FeRh₂Ge (I4/mmm, #139), (100) slab, 7.9 Å film
functional: PBEsol
E_surf: 2.1 J m-2

ScAu₈Ga₂ (C2/m, #12), (001) slab, 6.5 Å film
functional: PET-OMat-S (machine-learned potential)
E_surf: 0.7 J m-2